* Fm-3m RbCl(100) on Aea2 Si2CN4(100), fit 2: r2SCAN+rVV10 with HSE06 band edges valence offset (film less substrate) -1.13 eV, conduction offset (film less substrate) -0.611 eV
* I4/mmm In(101)/F-43m AlSb(111)B stack: r2SCAN+rVV10 with HSE06 band edges (remark: this method failed a lab check: a barrier's change between two metals on one substrate) electron barrier 1.12 eV, hole barrier 0.432 eV
* P4/mmm FePt(001)/Imma Zn2SnO4(001) [spinel (100)] stack: r2SCAN+rVV10 with HSE06 band edges (remark: this method failed a lab check: a barrier's change between two metals on one substrate) electron barrier -0.220 eV, hole barrier 3.04 eV
* Hf2ReAl in P4/mmm, #123: r²SCAN density 13.15 g/cm³, energy above competing phases -15 meV/atom, cohesive energy 6.45 eV/atom, states at Fermi level 0.22 per eV per atom
* P42/mnm TaO2(110) on P63mc CdS(11-20), fit 2: r2SCAN+rVV10 with HSE06 band edges (remark: this method failed a lab check: a barrier's change between two metals on one substrate) electron barrier 0.384 eV, hole barrier 1.81 eV
* Fm-3m PbS(100)/Pm-3m CsPbF3(100): r2SCAN+rVV10 with HSE06 band edges valence offset (film less substrate) 0.914 eV, conduction offset (film less substrate) -1.40 eV
* P-6m2 WN(10-10)/P2_1/c ZrO2(110) stack: r2SCAN+rVV10 with HSE06 band edges (remark: this method failed a lab check: a barrier's change between two metals on one substrate) electron barrier 1.69 eV, hole barrier 3.51 eV
* Cmce LaOS(201)/Fm-3m MgO(100): r2SCAN+rVV10 with HSE06 band edges valence offset (film less substrate) 1.67 eV, conduction offset (film less substrate) -2.51 eV
* Pnma Cr3C(001)/P2_1/c HfO2(10-1) stack: r2SCAN+rVV10 with HSE06 band edges (remark: this method failed a lab check: a barrier's change between two metals on one substrate) electron barrier 1.62 eV, hole barrier 4.05 eV
* P63/mcm Ti5Si3(0001) on Fm-3m CdF2(111): r2SCAN+rVV10 with HSE06 band edges (remark: this method failed a lab check: a barrier's change between two metals on one substrate) electron barrier 0.210 eV, hole barrier 5.01 eV
* SrLa4AcGa5HfO18 in P3, #143: r²SCAN volume 12.2 Å³ per atom
* Pm-3m ScPt3(100) on top of P4_2/mmc PtS(112): r2SCAN+rVV10 (remark: this method failed a lab check: work of separation) work of separation 2.94 J/m²
* In4GaN5 in Cmc21: HSE06 complexity factor of the electrons in HSE06 0.9, electron mass in HSE06, in the lightest direction 0.10 mₑ, electron mass in HSE06, in the heaviest direction 0.11 mₑ, least vertical distance from the electrons' band to the next, near its edge, in HSE06 2.96 eV, assured complexity factor of the electrons in HSE06 0.9, assured density-of-states mass of the electrons in HSE06 0.10 mₑ
* P-3m1 MgBr2(0001) on top of I4/mmm Cs2HgO2(001), coincidence cell 2: r2SCAN+rVV10 work of separation 0.159 J/m², shortest distance across 3.68 Å, interface dipole 0.148 eV
* ZrGe3 in Cmcm, #63: r²SCAN density 6.99 g/cm³, energy above competing phases 99 meV/atom, cohesive energy 4.70 eV/atom, states at Fermi level 0.24 per eV per atom
* 3C-silicon carbide, partner: Al(001): r²SCAN work of adhesion to Al(001) by r2SCAN 2.23 J/m², wetting ratio with Al(001) by r2SCAN 1.04, energy of the interface with Al(001) by r2SCAN 2.04 J/m²
* F-43m TiNiSn(110)/F-43m BAs(110): r2SCAN+rVV10 with HSE06 band edges valence offset (film less substrate) -0.205 eV, conduction offset (film less substrate) -1.36 eV
* Fd-3m NdMg2(100) on top of F-43m AlSb(100), coincidence cell 2: r2SCAN+rVV10 (remark: this method failed a lab check: work of separation) work of separation 2.25 J/m²
* Pcca BiGaO3(100) on top of Ia-3 Sc2O3(100): r2SCAN+rVV10 work of separation 1.77 J/m², shortest distance across 1.99 Å, interface dipole 1.31 eV
* V(110) on HfO2(101) (tetragonal zirconia structure): r2SCAN+rVV10 with HSE06 band edges electron barrier 1.99 eV
* Ba6Y2Ti4O17 in P63/mmc: r²SCAN bulk modulus 112 GPa
* Au(001) bonded to BaO-terminated BaZrO3(001): r2SCAN+rVV10 with HSE06 band edges electron barrier 2.34 eV
* Fm-3m TiN(100)/Fm-3m SrS(100) stack: r2SCAN+rVV10 with HSE06 band edges (remark: this method failed a lab check: a barrier's change between two metals on one substrate) electron barrier 0.266 eV, hole barrier 3.15 eV
* Fm-3m CaTe(100)/I-42d AgInSe2(101): r2SCAN+rVV10 with HSE06 band edges valence offset (film less substrate) 0.183 eV, conduction offset (film less substrate) 1.32 eV